Computed values

Within PET-OMAD-S (machine-learned potential), Cu₆InSn in P4/nmm, #129 (m/n superlattice, m = 2, n = 2) is found to have a G_H of 28.25 GPa, a modulus of elasticity (Hill average) of 78.44 GPa and a ν_H of 0.388.
Within SevenNet-l3i5 (machine-learned potential), TiCo₂As₂ in P-3m1, #164 is found to have a G_H of 29.40 GPa, a modulus of elasticity (Hill average) of 81.51 GPa, a C11 of 199.1 GPa, a C12 of 132.6 GPa, a C13 of 70.07 GPa and a C33 of 158.3 GPa.